Calculated properties

bare W(110), C atom (bonded to H and 2 C, and to 2 W of the surface; C-C 1.48 to 1.52 Å, C-surface W 2.29 to 2.49 Å) of intact adsorbed RuCp2, coverage 0.88 per nm²; PBEsol ΔSCF on r²SCAN+rVV10 geometries (remark: its lab check passed, but had no case like this; partly dissociated, with a bond stretched by over 18%); core-level C 1s binding energy (from the Fermi level, calibrated to one measured line) 285.02 eV
4H-SiC in P63mc, No. 186, titanium dopant on a silicon site next to a fluorine dopant on a carbon site (TiSi–FC), 4H polytype, -1 charge state, C1 symmetry; PBEsol at r²SCAN's lattice; bond length F-Si (at the defect) 1.637 Å
interstitial K in amorphous GeO2, in charge state +1, E_F = (E_VBM + E_CBM)/2, averaged over the most favourable site per cell; PBEsol on r²SCAN geometries (remark: not checked against measurements; a learned potential made the glass); solution energy (against bulk K) -3.71 eV; solution energy (against a free K atom) -4.64 eV
wurtzite Al0.75Sc0.25N co-doped with Hf on 8.33% of cation sites and C on 8.33% of anion sites, fully relaxed, single Al32Sc12Hf4C4N44 SQS; DFT (r2SCAN) (remark: the same calculation in r2SCAN+rVV10 missed its lab check); optical permittivity perpendicular to c 5.27; optical permittivity along c 5.72
Cl occupying the oxygen site in a-In2O3, charge +1, as a chloride ion, with Cl bonded to In at 2.50 Å, In at 2.52 Å, In at 2.84 Å; DFT (r2SCAN) (remark: a learned potential made the glass); highest harmonic wavenumber of the defect's atoms, with the host held 286 cm-1; Bader charge of that Cl -0.65 e
reaction Al(CH3CH(CH2)CH3)2(acac)* → Al(CH3CH(CH2)CH3)2* + acac* on Al-terminated θ-CuAl2(001), acac: acetylacetonate; rev-vdW-DF2 (remark: this method puts whole depositions too far uphill; the surface itself rearranges); reaction energy (each species adsorbed separately) 0.34 eV
[La(C4H4O6)(H2O)7]+ in aqueous media, capped square antiprismatic, singlet, ligand bound by 2 carboxyl O, protonated at alcohol O ×2; ligand, in any protonation state: L-tartrate; ωB97M-V/SMD//B3LYP-D4 with no outer waters; lowest Wiberg bond order from La to the ligand's carboxyl O 0.28; highest Wiberg bond order from La to the ligand's carboxyl O 0.33; lowest Wiberg bond order from La to water 0.22; highest Wiberg bond order from La to water 0.25
wurtzite GaN, chromium dopant on a gallium site (CrGa), charge 0, spin 3/2, about C1 symmetry, nucleus: Ga with 4 N at 1.95 to 1.96 Å, 3.2 Å from the atom with the most spin, mean of 2 alike; DD-PBE0 on HSE06 geometries; quadrupole coupling eQVzz/h of ⁶⁹Ga 2.81 MHz; net spin on the atom (in its Voronoi cell) 0.009 electrons
the gas-phase ion-pair formation e⁻ + Mo(CO)2(CNMe) → Mo(CO)2⁺ + CNMe⁻ (as loosely held pieces) + e⁻, CNMe: methyl isocyanide; B2GP-PLYP-D3(BJ)//ωB97X-D3(BJ) (remark: not checked against measurements); thermochemical threshold energy at 0 K 10.05 eV
zinc-blende InP in F-43m, Bi on In's site, neutral; DFT (r2SCAN); distance from Bi to P (the 4 nearest P) 2.76 Å; stretching force constant between Bi and P (the 4 nearest P) 4.5 eV/Å²
the reaction CCCCC* → CCC* + C2* on Ni/Si-terminated NiSi(111); RPBE//rev-vdW-DF2 (remark: the surface itself rearranges); activation barrier from the adsorbed reactant 1.39 eV
SnCl4 + SiH4 → Sn(SiH3)Cl3 + HCl (silylation, gas phase); ωB97X-D3(BJ); Sn-Si distance (new bond in the first product) 2.53 Å; Sn-Si Mayer bond order (new bond in the first product) 0.89; Hirshfeld charge on the Sn in the first product 0.44 e; H-Cl distance (new bond in the second product) 1.28 Å; H-Cl Mayer bond order (new bond in the second product) 0.99
a parallel bilayer of InSe in AbbA AbbA stacking, under a vertical pressure of 0.5 GPa, sites lettered from the bottom, anions in capitals; optB86b-vdW (remark: not checked against measurements; sensitive to the choice of valence shells); energy (enthalpy) relative to AbbA BccB stacking 125.33 meV per unit cell; interlayer spacing between the facing atomic planes 3.652 Å
the reaction CuO(Me-amd)* → Cu(Me-amd)* + O* on Cu(111), Me-amd: N,N'-dimethylacetamidinate; harmonic transition-state theory on r²SCAN+rVV10//rev-vdW-DF2 (remark: the same calculation in rev-vdW-DF2 missed its lab check on barriers); log10 of the forward rate constant in s⁻¹ (200 °C) 3.8; log10 of the forward rate constant in s⁻¹ (300 °C) 5.3; log10 of the forward rate constant in s⁻¹ (400 °C) 6.4; log10 of the backward rate constant in s⁻¹ (300 °C, per site at unit coverages) 10.7
single Mo adatom on one pseudomorphic layer of Au grown on Ru(0001); transition-state theory on r²SCAN+rVV10 (remark: not checked against measurements; the added element's arrangement is assumed; only a scale, as the barrier is under 3 kT); rate per path of hopping in the easiest direction (25 °C) 3.3e+11 s⁻¹; rate per path of hopping in the easiest direction (100 °C) 4.3e+11 s⁻¹; rate per path of hopping in the easiest direction (250 °C) 5.9e+11 s⁻¹; rate per path of hopping in the easiest direction (400 °C) 6.9e+11 s⁻¹
gaseous W(C2Me2)(CO)4, name: (2-butyne)tetracarbonyltungsten; ωB97M-V//ωB97X-D3(BJ); change in the cation's energy on relaxing from the neutral's geometry -0.27 eV; change in the anion's energy on relaxing from the neutral's geometry -0.31 eV
an isolated pair of neutral Ag and La atoms, lowest electronic state found, head-on collision, by centre-of-mass energy; scalar-relativistic r²SCAN (remark: not checked against measurements); distance of closest approach (at 300 eV) 0.979 Å; distance of closest approach (at 1000 eV) 0.726 Å; distance of closest approach (at 3000 eV) 0.527 Å
amorphous InGaZnO4 of low density (4.75 g/cm³), In atom (bonded to 5 O at 2.05 to 2.19 Å), defect-free, quenched sample 1; LAK on r²SCAN geometries (remark: such values missed their lab check, which had only other elements; a learned potential made the glass); quadrupole coupling C_Q of ¹¹⁵In 326 MHz
gas-phase fragmentation reaction [BF(OH2)]⁺ → [H2O]⁺ + BF; ωB97M-V//ωB97X-D3(BJ) (remark: not checked against measurements); dissociation energy at 0 K 4.44 eV
Ag on Ta's site in amorphous TaC, mean over sites; PBEsol on r²SCAN geometries (remark: not checked against measurements; a learned potential made the glass; some hops differ from the host atom's; some hops don't start from their lowest state; sites were chosen for an easy hop of the host's atom); binding energy to a neighbouring Ta vacancy (positive if they attract) 0.26 eV
monoclinic HfO2 in P21/c, No. 14, sulfur dopant on an oxygen site next to an indium dopant on a hafnium site (SO–InHf), charge +3, at a 4-fold site of O, C1 symmetry, local vibrational mode: the 2nd highest of 2, mainly a stretch of O-S; DFT (r2SCAN) (remark: its lab check passed, but had no case like this; may lie within the host's longitudinal optical band); harmonic wavenumber 830 cm-1
amorphous SiO2 with 4.1 OH per nm², band of the antisymmetric Si-O stretch of O bonded to two Si (one mode per cell) at the reacting site after the step O-H* + SiMe3(OEt) → O-SiMe3* + EtOH, 1.5 nm² cell; rev-vdW-DF2 (remark: not checked against measurements; one small patch, and a learned potential made the glass; the product may have lower forms); infrared intensity (per cell, field normal to the surface) 140 km/mol
β-Si3N4, interstitial hydrogen next to a nitrogen-site vacancy (H_i–V_N), charge +1, spin 1/2, on the N site with 3 Si at a mean 1.73 Å, about Cs symmetry, nucleus: Si with 3 N at 1.69 to 1.71 Å, 3.1 Å from the atom with the most spin; DD-PBE0 on HSE06 geometries (remark: this charge is never the stable one); net spin on the atom (in its Voronoi cell) 0.160 electrons
isolated neutral Si–Ca atom pair, energies in the center-of-mass system, collision at zero impact parameter, lowest state found; scalar-relativistic ωB97M-V (remark: not checked against measurements); distance of closest approach (at 1000 eV) 0.4328 Å; distance of closest approach (at 3000 eV) 0.2731 Å